| formula | symmetry | case | functional | remark | formation energy E_f [eV] |
|---|---|---|---|---|---|
| Ti₅Ge₃O | P6₃/mcm | v_Ge⁰ center, 36-atom cell, from the pure elements | hybrid DFT (HSE06) | doubtful: it includes the strain energy of another functional's geometry | 3.62 |